- NiB (space group P6$_{3}$/mmc, No. 194): PBE density 6.72 g/cm³, energy above competing phases 138 meV/atom, cohesive energy 5.61 eV/atom, states at Fermi level 0.50 per eV per atom; vs lab value: NiB (CrB type, Cmcm): density 7.13 g/cm³
- RbCr$_{2}$Cl$_{6}$ (space group Cm, No. 8): r2SCAN+U+rVV10 density 2.67 g/cm³, energy above competing phases 52 meV/atom
- HfCoP (space group Pnma): r2SCAN density 11.10 g/cm³, cohesive energy 5.92 eV/atom, states at Fermi level 0.11 per eV per atom
- TeO$_{3}$ (space group P4$_{1}$, No. 76): PBE density 4.14 g/cm³, energy above competing phases 276 meV/atom, cohesive energy 3.45 eV/atom; vs lab value: TeO3 (α): density 5.07 g/cm³
- ReNi$_{4}$Ir$_{3}$ (space group P-4m2, No. 115): PBE density 16.29 g/cm³, energy above competing phases -15 meV/atom, cohesive energy 6.19 eV/atom, states at Fermi level 0.89 per eV per atom
- Lu$_{4}$V$_{3}$TcO$_{14}$ (space group R-3m, No. 166): r2SCAN+U density 7.89 g/cm³
- NaAlSe2 (space group I4/mcm): r2SCAN+rVV10 density 3.82 g/cm³, energy above competing phases 11 meV/atom, cohesive energy 3.77 eV/atom
- Mn$_{2}$TiRuO$_{6}$ (space group Ibca, No. 73): r2SCAN+U density 5.32 g/cm³, energy above competing phases 65 meV/atom, states at Fermi level 0.07 per eV per atom
- Fe$_{10}$N$_{9}$ (space group P-4m2, No. 115): r2SCAN density 5.44 g/cm³, energy above competing phases 78 meV/atom, cohesive energy 4.79 eV/atom, states at Fermi level 0.23 per eV per atom
- GdCo3B2 (space group P6/mmm): r2SCAN density 9.09 g/cm³, cohesive energy 5.46 eV/atom, states at Fermi level 0.27 per eV per atom
- KFeSb$_{2}$O$_{5}$ (space group C2, No. 5): r2SCAN+U density 3.75 g/cm³, energy above competing phases 67 meV/atom
- LaSbF$_{8}$ (space group Cccm, No. 66): r2SCAN density 3.84 g/cm³, cohesive energy 4.59 eV/atom
- UMn4B4 (space group Immm): r2SCAN density 9.09 g/cm³, energy above competing phases 104 meV/atom, cohesive energy 5.12 eV/atom, states at Fermi level 0.59 per eV per atom
- Cd$_{2}$GeSe$_{4}$ (space group I-42m, No. 121): r2SCAN+rVV10 density 5.21 g/cm³, energy above competing phases 10 meV/atom, cohesive energy 3.05 eV/atom
- TaTcTe$_{4}$ (space group Pmmn, No. 59): r2SCAN+rVV10 density 8.37 g/cm³, energy above competing phases -7 meV/atom, cohesive energy 4.54 eV/atom
- Pb$_{3}$BiO$_{4}$F (space group P4mm, No. 99): rev-vdW-DF2 density 8.44 g/cm³, energy above competing phases 36 meV/atom
- Sr-åkermanite (Sr$_{2}$MgSi$_{2}$O$_{7}$) (space group P-42$_{1}$m, No. 113): r2SCAN density 3.68 g/cm³, energy above competing phases -18 meV/atom, cohesive energy 6.12 eV/atom
- HfF4 (space group Pnma): PBE density 6.49 g/cm³, energy above competing phases 28 meV/atom, cohesive energy 5.90 eV/atom; vs lab value: HfF4 (C2/c): cohesive energy 5.97 eV per atom (heats of formation); HfF4 (monoclinic, C2/c): density 7.13 g/cm³
- SrMnF$_{5}$ (space group Immm, No. 71): r2SCAN+U density 3.48 g/cm³, energy above competing phases 24 meV/atom
- Tl8Bi2O7 (space group P2), no spin: r2SCAN density 9.14 g/cm³
- HfNb$_{3}$B$_{4}$ (space group Pmm2, No. 25): r2SCAN density 8.84 g/cm³, energy above competing phases 5 meV/atom, cohesive energy 7.14 eV/atom, states at Fermi level 0.23 per eV per atom
- LiSO3F (space group C2/m): r2SCAN density 2.26 g/cm³, energy above competing phases -35 meV/atom, cohesive energy 4.25 eV/atom
- SrCo$_{2}$SbO$_{6}$ (space group P312, No. 149): r2SCAN+U density 5.19 g/cm³, energy above competing phases 50 meV/atom
- Fe$_{11}$Co$_{3}$Ir$_{2}$ (space group Pm-3m, No. 221): r2SCAN density 10.09 g/cm³, energy above competing phases 15 meV/atom, cohesive energy 5.14 eV/atom, states at Fermi level 0.41 per eV per atom
- ThTi$_{2}$N$_{4}$ (space group Cmmm, No. 65): r2SCAN density 7.10 g/cm³, energy above competing phases 155 meV/atom, cohesive energy 6.52 eV/atom, states at Fermi level 0.16 per eV per atom
- CuMn$_{2}$F$_{6}$ (space group P2$_{1}$/c, No. 14): r2SCAN density 4.30 g/cm³, cohesive energy 4.28 eV/atom
- chalcopyrite ZnGeAs$_{2}$ (space group I-42d, No. 122): rev-vdW-DF2 density 5.19 g/cm³, energy above competing phases -53 meV/atom; vs lab value: density 5.32 g/cm³ (chalcopyrite)
- V$_{2}$O$_{3}$F (space group Cmcm, No. 63): r2SCAN+U density 4.32 g/cm³, energy above competing phases -1 meV/atom; vs lab value: V2O3F (rutile, P42/mnm): density 4.57 g/cm³ (X-ray density, X-ray cell)
- Tl$_{2}$Ag$_{2}$TeS (space group Pmc2$_{1}$, No. 26): r2SCAN+rVV10 density 8.61 g/cm³, energy above competing phases 19 meV/atom, cohesive energy 3.01 eV/atom
- Rb$_{5}$AuSn$_{4}$ (space group P-1, No. 2): r2SCAN density 4.10 g/cm³, energy above competing phases 33 meV/atom, cohesive energy 2.35 eV/atom
- CsMg$_{4}$Bi$_{3}$ (space group P4/mmm, No. 123): r2SCAN+rVV10 density 5.37 g/cm³, energy above competing phases -57 meV/atom, cohesive energy 2.45 eV/atom
- Ni$_{2}$TiGe (space group Fm-3m, No. 225): r2SCAN density 7.98 g/cm³, energy above competing phases 91 meV/atom, cohesive energy 4.97 eV/atom, states at Fermi level 0.53 per eV per atom